Calculated properties

At the LAK ΔSCF on r2SCAN geometries level, an In atom (neighbours O at 2.16, 2.22, 2.27, 2.32 and 2.49 Å; H at 1.78 Å; nearest metal Zn at 3.15 Å; 1.78 Å from the defect) at two interstitial H from a split H2 (charge 0; as one H on metal and a hydroxyl; the metals nearest to either H are In at 1.8 Å, In at 2.6 Å, In at 2.6 Å, In at 2.6 Å and In at 2.7 Å) in amorphous In-Ga-Zn oxide (In:Ga:Zn = 4:1:1) (remark: not checked against measurements; a learned potential made the glass) shows a XPS chemical shift ΔE_b of the In 3d level relative to its mean in the defect-free film of 0.09 eV.
At the LAK ΔSCF on r2SCAN geometries level, the metal atom (of those within 4 Å) whose 1s level changes most at an O vacancy (charge +2) in InGaZnO4 in a low-density amorphous state at 5.24 g/cm³ (remark: not checked against measurements; a learned potential made the glass; without the cell's charged background, about 0.2 eV higher per unit of positive charge; some sites aren't minima in HSE06; some sites include a lasting rearrangement of the glass) shows an average In 3d binding energy shift for 6 sites occupied by In, with respect to the In average in the defect-free film of 0.60 eV, an In 3d binding energy minus its mean value in the defect-free film (minimum over 6 In sites) of 0.31 eV and an In 3d core-level binding energy shift relative to the In average in the defect-free film (maximum over 6 sites where the atom is In) of 1.17 eV.
According to HSE06 ΔSCF on r2SCAN geometries, an In atom (neighbours O at 2.01, 2.04, 2.08, 2.22 and 2.34 Å; nearest metal In at 3.23 Å; 3.64 Å from the defect) at an O vacancy (charge +2; the missing O was bonded to 4 In and 1 Zn; nearest metals Zn at 2.3 Å, In at 2.4 Å, In at 2.4 Å, In at 2.5 Å and In at 2.8 Å) in amorphous In-Zn oxide (In:Zn = 2:1) (remark: not checked against measurements; a learned potential made the glass; includes a lasting rearrangement of the glass; without the cell's charged background, about 0.2 eV higher per unit of positive charge) has a XPS chemical shift ΔE_b of the In 3d level relative to its mean in the defect-free film of -0.10 eV.
According to HSE06 ΔSCF on r2SCAN geometries, an In atom (with a share of the trapped electrons; neighbours O at 2.09, 2.10 and 2.11 Å; nearest metal In at 2.74 Å; 2.12 Å from the defect) at an O vacancy (charge 0; the missing O was bonded to 3 In and 1 Zn; nearest metals In at 1.8 Å, In at 2.1 Å, Zn at 2.4 Å, In at 2.4 Å and Ga at 2.9 Å) in amorphous oxide with a metal composition of In:Ga:Zn = 3:1:1 (remark: not checked against measurements; a learned potential made the glass) has a XPS chemical shift ΔE_b of the In 3d level relative to its mean in the defect-free film of 0.00 eV.
According to PBEsol ΔSCF on HSE06 geometries, an In atom (bonded to 4 O at 2.02 to 2.19 Å and 1 N at 2.28 Å; bonded to the added N; 0.1 Å into the amorphous InGaZnO4 from the interface) at an O vacancy with added N (charge +1; 0.3 Å into the amorphous InGaZnO4 from the interface) in a stack of amorphous SiO2 on amorphous InGaZnO4 (remark: atoms' shifts narrowly missed their lab check; one small model of the interface; includes a wider rearrangement of the stack) has an In 3d core-electron binding energy shift (ΔCEBE), zeroed at the interior average of the amorphous InGaZnO4 film without the defect of 0.40 eV, an initial-state In 3d CLS vs. the mean line of the defect-free a-InGaZnO4 interior of 0.29 eV and an In 3d final-state shift, referenced to the mean peak position in the interior of the pristine amorphous InGaZnO4 of 0.11 eV.
At the LAK ΔSCF on r2SCAN geometries level, an In atom (with a share of the trapped electrons; neighbours O at 2.09, 2.18, 2.19 and 2.33 Å; nearest metal Ga at 2.96 Å; 1.95 Å from the defect) at an O vacancy (charge 0; the missing O was bonded to 3 In and 1 Ga; nearest metals Ga at 1.8 Å, In at 2.0 Å, In at 2.0 Å, In at 2.8 Å and In at 3.6 Å) in a-In-Ga-O (cation ratio In:Ga = 1:2) (remark: not checked against measurements; a learned potential made the glass) shows a XPS chemical shift ΔE_b of the In 3d level relative to its mean in the defect-free film of -0.43 eV.
At the r2SCAN ΔSCF level, an indium-on-zinc substitution complexed with a sodium-on-zinc substitution in zincite (zinc monoxide) (charge 0, atom: In with 4 O at 2.02 to 2.09 Å, part of the defect) (remark: such values missed their lab check, which had only other elements) shows a ΔE_B(In 3d) relative to In_Zn (q = +1) of -0.50 eV, an initial-state In 3d binding-energy shift with respect to the In_Zn defect with charge +1 of -0.51 eV and a final-state relaxation contribution to the In 3d BE shift (reference: In on the Zn sublattice at charge +1) of 0.01 eV.
According to LAK ΔSCF on r2SCAN geometries, an In atom (with a share of the trapped electrons; neighbours O at 2.14, 2.29, 2.37 and 2.49 Å; H at 2.03 Å; nearest metal Ga at 2.77 Å; 1.65 Å from the defect) at an O vacancy holding one H (charge -1; as H on metal; the missing O was bonded to 1 In and 2 Ga; nearest metals In at 1.7 Å, Ga at 1.9 Å, Ga at 2.4 Å, In at 3.2 Å and Ga at 3.4 Å) in a-In-Ga-O (cation ratio In:Ga = 2:1) (remark: not checked against measurements; a learned potential made the glass; it may ionize in a larger cell; metals trap two of the electrons, and in HSE06 such forms are almost never as stable as charge +1; without the cell's charged background, about 0.2 eV higher per unit of positive charge) has a XPS chemical shift ΔE_b of the In 3d level relative to its mean in the defect-free film of -0.30 eV.